{"formula": "fluorinated (001) surface of monoclinic HfO2 with a bridging F coverage of 7.6 nm⁻²", "case": "F atom (bonded to Si; one of 2 alike) of intact adsorbed SiF4, 0.95 nm⁻² coverage", "xc": "PBEsol ΔSCF on r²SCAN+rVV10 geometries", "remark": "not checked against measurements; one of several forms of this termination; the surface is metastable, as it has a lower form; at best metastable, as a reacted form is lower", "core-level F 1s binding-energy shift (relative to F bonded to Si in gaseous SiF4) [eV]": -2.43}
{"formula": "SiO2(101) (α-cristobalite, 4.9 single silanols/nm²)", "case": "reaction O-SiHMe2* + H2O → O-SiMe2(OH)* + H2 (co-reactant's ligand exchange; following O-H* + SiH2Me2 → O-SiHMe2* + H2; the grafted Si is bonded to one O of the surface), computational cell spanning 1.63 nm^2", "xc": "r²SCAN+rVV10", "highest occupied level of the slab (before the step, relative to vacuum) [eV]": -7.60, "lowest unoccupied level of the slab (before the step, relative to vacuum) [eV]": -1.40, "change in the cell's outward dipole (at the transition state, from the surface before the step) [e Å]": 0.08}
{"formula": "Ru(0001) with 0.25 ML of O in hcp hollows, (2×2)", "case": "band of the in-plane vibration of H bonded to three Ru (the higher in wavenumber of 2 such; one mode per cell) at the reacting site after the step MeOH → OMe* + H* (MeOH dissociates at a bond to H), slab model with a cell area of 1.0 nm²", "xc": "rev-vdW-DF2", "remark": "not checked against measurements; the product may have lower forms", "infrared intensity (per cell, field normal to the surface) [km/mol]": 0.7}
{"formula": "hydroxylated α-Al2O3(1-102) (4.1 terminal OH/nm², 4.1 bridging OH/nm²)", "case": "band of the O-H stretch of hydrogen-bonded OH bonded to three Al (4 modes per cell) at the reacting site before the step O-H* + HfCl4 → O-HfCl3* + HCl, slab model with a cell area of 1.2 nm²", "xc": "PBEsol", "remark": "not checked against measurements; rough, from few k-points", "infrared intensity (per cell, summed over both in-plane directions) [km/mol]": 7800}
{"formula": "Si", "case": "nitrogen at a substitutional site neighboring carbon in an interstitial position (N_Si–C_i), total magnetic moment 0 μB for q = +1 and 1 μB for q = 0", "xc": "HSE06", "remark": "such energies were too low in their lab check", "vertical emission energy if radiative (electron capture at charge +1) [eV]": 0.54, "vertical photoionization energy (electron release from charge 0) [eV]": 0.95, "vertical emission energy if radiative (hole capture at charge 0) [eV]": 0.19, "vertical photoionization energy (hole release from charge +1) [eV]": 0.60}
{"formula": "unfunctionalized AlN(10-10)", "case": "ordered monolayer of the carboxylic acid C7H5F9O2 (R-COOH → RCOO* + H*, R = 1H,1H,2H,2H-perfluorohexyl, H* on a surface anion)", "xc": "r²SCAN+rVV10 on rev-vdW-DF2 geometries", "remark": "not checked against measurements; a small difference, which magnifies errors", "reaction energy per added molecule (on going from 2.16 to 2.59 per nm², negative if favourable) [eV]": -4.8, "reaction energy per added molecule (on going from 2.59 to 3.24 per nm², negative if favourable) [eV]": -5.7}
{"formula": "monoclinic ZrO2", "sg": "P21/c", "case": "Al on Zr's site next to Ta on Zr's site, charge +1, spin 1/2, about C1 symmetry, nucleus: O with 3 Zr at 2.04 to 2.19 Å, 2.78 Å from the atom with the most spin", "xc": "PBEsol on HSE06 geometries", "remark": "a lower, rearranged state exists", "isotropic ¹⁷O hyperfine coupling a [MHz]": -5.93, "axial ¹⁷O hyperfine coupling b (A∥ = a + 2b) [MHz]": -10.7, "quadrupole coupling eQVzz/h of ¹⁷O [MHz]": 1.02, "net spin on the atom (in its Voronoi cell) [electrons]": 0.068}
{"formula": "adsorbate-free Rh(111)", "case": "C atom (bonded to O and Co, and to Rh of the surface; one of 3 alike) of intact adsorbed Co(CO)3(NO), 1.01 nm⁻² coverage", "xc": "r²SCAN ΔSCF on r²SCAN+rVV10 geometries", "remark": "not checked against measurements; at best metastable, as a reacted form is lower", "core-level C 1s binding-energy shift (relative to C bonded to O and Co in gaseous Co(CO)3(NO), after adding the adsorbate-free surface's work function) [eV]": -2.94, "initial-state part of the C 1s shift (relative to C bonded to O and Co in gaseous Co(CO)3(NO), after adding the adsorbate-free surface's work function) [eV]": 0.12, "final-state (screening) part of the C 1s shift (relative to C bonded to O and Co in gaseous Co(CO)3(NO), after adding the adsorbate-free surface's work function) [eV]": -3.06}
{"formula": "4H-SiC", "sg": "P63mc", "case": "Mg on Si's site next to O on C's site, 4H polytype, charge +1, spin 1/2, on the hexagonal site of C and the quasi-cubic site of Si, about C1 symmetry, nucleus: C with 4 Si at 1.88 to 1.90 Å, 2.89 Å from the atom with the most spin, the lower in isotropic coupling's size of 2 such", "xc": "DD-PBE0 on HSE06 geometries", "isotropic ¹³C hyperfine coupling a [MHz]": 11.6, "axial ¹³C hyperfine coupling b (A∥ = a + 2b) [MHz]": 6.57, "net spin on the atom (in its Voronoi cell) [electrons]": 0.059}
{"formula": "polar orthorhombic Hf0.5Zr0.5O2 (space group Pca2_1) with 6.25% of the cations replaced by Sr and 12.5% by Nb", "case": "stress-free, Hf13Zr13Nb4Sr2O64 SQS supercell, one configuration", "xc": "LDA", "mean static permittivity (at fixed strain)": 26.8, "static permittivity along the long axis a (at fixed strain)": 22.2, "static permittivity along b (at fixed strain)": 30.4, "static permittivity along the polar axis c (at fixed strain)": 27.7}
{"formula": "cleavage of the Ta–O bond by aqueous HF2⁻ in the TaO(OH)2-OTaO(OH)2 cluster model of Ta2O5", "case": "2 additional explicit waters, etchant concentration 1 mol/L, via initial coordination of the entering group to the metal", "xc": "LC-ωPBE-D3(BJ)/SMD//B3LYP-D4", "remark": "this method missed its lab check; the change with temperature is unreliable; the metal has fewer neighbors than in many solids, so may react far more easily than its film; the metal may hold too few waters; ωB97M-V's barriers on metals are below measured ones; forms with a further bridge, which can be much lower, were left out", "log10 of the Eyring rate per bond in s⁻¹ (80 °C, 1 mol/L of etchant)": 2.0}
{"formula": "Mo3Si", "sg": "Pm-3n", "case": "Hf on Mo's site, rich limits set by the pure elements or spontaneous vacancies, ignoring other compounds", "xc": "optB86b-vdW on r²SCAN geometries", "remark": "not checked against measurements", "solution energy (Mo-rich, Hf from bulk Hf) [eV]": -0.13, "solution energy (Si-rich, Hf from bulk Hf) [eV]": -0.54}